Computed values

* the 180° domain wall on (10-10) in wurtzite Al0.917Lu0.083N, the zigzag inversion boundary IDB*, one random arrangement of 216 sites: LDA on r2SCAN+rVV10 geometries (remark: not checked against measurements) wall energy 213 mJ/m², mean barrier for the wall to move one step, held flat 502 mJ/m²
* amorphous Al2O3 with 7.2 OH per nm², reaction WOCl4 → WOCl3* + Cl* (with one of the surface's O pulled off it and onto the W in the product's settled form), 1.11 nm² cell, gas at 10 Pa: transition-state theory on rev-vdW-DF2//r2SCAN+rVV10 (remark: this method missed its lab check on sticking probabilities; a higher saddle may lie on the way; includes a surface proton's move; one patch of a glass that a learned potential made; other bonds change too; the product can fall back, so it assumes a further step that takes 1 s; the slab has a lower form; with estimated vibrations) log10 of the net rate per site in s⁻¹, ignoring competing reactions (150 °C) 4.1, log10 of the net rate per site in s⁻¹, ignoring competing reactions (250 °C) 2.6, log10 of the net rate per site in s⁻¹, ignoring competing reactions (350 °C) -0.2, log10 of the net rate per site in s⁻¹, ignoring competing reactions (450 °C) -2.2
* ordered Ga0.125Al0.875N in Cm, Cd replacing Ga (CdGa), an ordered alloy: r2SCAN with HSE06 band edges + a polaron self-interaction correction (remark: may be too deep; the host's gap may be too narrow; this method missed its lab check) transition level above valence band (0/-1) 1.29 eV, transition level below conduction band (0/-1) 3.93 eV
* In-Ga-Zn oxide (amorphous, 4:2:3 metal atomic ratio), In atom (bonded to 4 O and 1 H; to 4 O without the defect; 2.18 Å from the defect) at interstitial H (charge -1; as H on metal; nearest metals In at 1.8 Å, In at 2.2 Å, Zn at 2.4 Å, In at 2.5 Å and In at 3.1 Å): DFT (r2SCAN) (remark: such values missed their lab check, which had only other elements; a learned potential made the glass; usually not the lowest form at this charge) quadrupole coupling C_Q of ¹¹⁵In 141 MHz, field-gradient asymmetry η 0.64
* amorphous MoO3 with 4.1 OH per nm² (a model of molybdenum's native oxide), reaction O-H* + HfI4 → O-HfI3* + HI, 1.46 nm² cell, gas at 10 Pa: transition-state theory on r2SCAN+rVV10 (remark: this method missed its lab check on sticking probabilities; one patch of a glass that a learned potential made) log10 of the reverse rate constant in s⁻¹ (250 °C) 8.5, log10 of the reaction probability per collision (250 °C) 0.0
* the reaction Al(CH3)2Cl* → Al(CH3)2* + Cl* on Al-terminated Al3Ti(110): harmonic transition-state theory on optB88-vdW//rev-vdW-DF2 (remark: the same calculation in rev-vdW-DF2 missed its lab check on barriers; only an estimate, as no saddle converged) log10 of the backward rate constant in s⁻¹ (300 °C, per site at unit coverages) 12.1, log10 of the reaction probability per collision from the gas (300 °C) 0.0
* single Zn atom on Se-deficient freestanding monolayer 1T-PtSe2, one Se atom removed from the top surface, at the transition state for passing through: r2SCAN+rVV10 height above the sheet's mid-plane -0.63 Å, Bader charge of Zn 0.76 e, Hirshfeld moment of Zn 0.01 μB, net spin moment 0 μB, shortest Zn-Se distance 2.41 Å, shortest Zn-Pt distance 2.44 Å
* a-HfO2-coated a-InGaZnO4, interstitial H (charge +1; 0.4 Å into the amorphous HfO2 from the interface; nearest its centre are H at 0.0 Å, O at 1.0 Å and O at 2.2 Å) in a stack: PBEsol on HSE06 geometries (remark: atoms' shifts narrowly missed their lab check; one small model of the interface; includes a wider rearrangement of the stack) initial-state O 1s binding-energy shift caused by the defect (one atom 1.0 Å from the defect's centre) 0.71 eV, initial-state O 1s binding-energy shift caused by the defect (mean over 2 atoms 2.2 Å from the defect's centre) 0.14 eV, initial-state O 1s binding-energy shift caused by the defect (one atom 2.5 Å from the defect's centre, the lower in value of 2 sorts there) 0.19 eV, initial-state O 1s binding-energy shift caused by the defect (one atom 2.5 Å from the defect's centre, the higher in value of 2 sorts there) 0.28 eV, initial-state Hf 4f binding-energy shift caused by the defect (one atom 2.5 Å from the defect's centre, the lower in value of 2 sorts there) 0.24 eV, initial-state Hf 4f binding-energy shift caused by the defect (one atom 2.5 Å from the defect's centre, the higher in value of 2 sorts there) 0.46 eV
* (101) surface of α-cristobalite SiO2 with a single-silanol density of 4.9 nm⁻², surface O atom (bonded to 2 Si, and to Ru of the adsorbate; 2.1 Å below the adsorbate-free surface's top heavy atom) beside the adsorbed product of the step O-Ru(C5H5)* + H2 → O-RuH* + CpH (earlier: RuCp2 binds at O-H and loses Cp as CpH), coverage 0.61 per nm²: r2SCAN+rVV10 (remark: the product may have lower forms) shortest bond length O-Si 1.62 Å, longest bond length O-Si 1.66 Å, bond length O-Ru (to the adsorbate) 2.37 Å
* stack of α-In2Se3 (fourfold side down), α-In2Se3 (fourfold side down) and α-In2Se3 (fourfold side up) (bottom to top) in AbBcA BaAcB AcBbA stacking, sites lettered from the bottom, anions in capitals: r2SCAN+rVV10 (remark: not checked against measurements; rough, as the gap is nearly or fully closed) interlayer binding energy (per interface) 16.06 meV/Å², electrostatic potential step (vacuum above minus below) -1066.4 mV, out-of-plane 2D polarization (positive upward) -9.442 pC/m
* CsCl-type RuAl(110) roughened by 0.5 monolayer of its own atoms on random lattice sites, mean of 2 samples, 101 Å² surface cell: LAK + Boltzmann transport (remark: the same calculation in r2SCAN missed its lab check on pure metals; a lower electronic state was found but not used) diffuseness 1 - p of electron scattering (share of drift momentum lost, 0 if specular) 0.772, added resistivity times thickness per surface of a thick film (averaged over current directions) 8.46 μΩ cm nm, added resistivity times thickness per surface of a thick film (current along [001]) 4.64 μΩ cm nm, added resistivity times thickness per surface of a thick film (current along [1-10]) 12.28 μΩ cm nm
* CH2CHCCH* → CH2CHCC* + H* on Cu(111): r2SCAN+rVV10//rev-vdW-DF2 (remark: not checked against measurements) reaction energy (each species adsorbed separately) 0.40 eV